Q: What does MACE-MPA-0 (machine-learned potential) give for K2SbNbO6 (space group P4/mmm)?
A: The lowest Γ-point phonon frequency excluding acoustic modes (imaginary reported as negative) is -146.4 cm-1.

Q: What does PBEsol give for WZ AlAs?
A: The lowest Γ-point phonon frequency excluding acoustic modes (imaginary reported as negative) is 67.05 cm-1 and the average high-frequency dielectric constant is 9.504.
When AlAs (zincblende, F-43m) is measured, the electronic permittivity is 8.16.

Q: What does PBE+D3(BJ) give for hexagonal ZnIn₂S₄ (space group P6₃mc, #186) (-3% uniaxial strain parallel to [1-100])?
A: The lowest Γ-point phonon frequency excluding acoustic modes (imaginary reported as negative) is 14.19 cm-1.

Q: What does r²SCAN give for trigonal C2 Si1 Ti1 (space group P3m1, #156)?
A: The lowest Γ-point phonon frequency excluding acoustic modes (imaginary reported as negative) is 95.83 cm-1.

Q: What does PBE give for trigonal B2 N1 P1 (space group P3m1, #156)?
A: The lowest Γ-point phonon frequency excluding acoustic modes (imaginary reported as negative) is 274.9 cm-1.

Task: estimate the SevenNet-0 (machine-learned potential) result for monoclinic ordered Ta₀.₅Nb₀.₅W (space group P2/m, #10).
Answer: lowest Γ-point phonon frequency excluding acoustic modes (imaginary reported as negative) 57.72 cm-1

Q: What does r²SCAN give for tetragonal Al2 Pt1 (space group I4/mmm, #139)?
A: The lowest Γ-point phonon frequency excluding acoustic modes (imaginary reported as negative) is 154.8 cm-1.

Q: What does PBE+D3(BJ) give for W2S3Se (space group P3m1) (-1% biaxial strain in the (0001) plane)?
A: The lowest Γ-point phonon frequency excluding acoustic modes (imaginary reported as negative) is 29.22 cm-1, the average high-frequency dielectric constant is 12.03 and the orientationally averaged refractive index in the long-wavelength limit is 3.469.

Q: What does PBEsol give for InLiO (space group P-42m)?
A: The lowest Γ-point phonon frequency excluding acoustic modes (imaginary reported as negative) is -185.9 cm-1.

Task: estimate the EAM (force field) result for orthorhombic Ag3 Co1 (space group Pmmm, #47).
Answer: lowest Γ-point phonon frequency excluding acoustic modes (imaginary reported as negative) 81.30 cm-1

Q: What does PET-OMat-S+D3(BJ) (machine-learned potential) give for TaNb2Sb3 (space group Cm)?
A: The lowest Γ-point phonon frequency excluding acoustic modes (imaginary reported as negative) is 69.99 cm-1.

Task: estimate the MACE-MPA-0+D3(BJ) (machine-learned potential) result for CdHgSe2 (space group P3m1).
Answer: lowest Γ-point phonon frequency excluding acoustic modes (imaginary reported as negative) 23.43 cm-1

Q: What does GFN1-xTB (tight binding) give for tetragonal Ge3 Si2 Sn1 (space group I-4m2, #119) (+3% (001) biaxial strain)?
A: The lowest Γ-point phonon frequency excluding acoustic modes (imaginary reported as negative) is 50.73 cm-1.

Task: estimate the MACE-MPA-0 (machine-learned potential) result for WMo3Co4 (space group P-6m2).
Answer: lowest Γ-point phonon frequency excluding acoustic modes (imaginary reported as negative) 40.50 cm-1

Q: What does PBEsol give for cubic N4 Nb1 Sc3 (space group Pm-3m, #221)?
A: The lowest Γ-point phonon frequency excluding acoustic modes (imaginary reported as negative) is 228.3 cm-1.

Task: estimate the PBEsol result for trigonal ordered Mg₀.₅Zn₀.₅O (space group P3m1, #156) (-3% [0001] uniaxial strain, lateral dimensions fixed).
Answer: lowest Γ-point phonon frequency excluding acoustic modes (imaginary reported as negative) 134.8 cm-1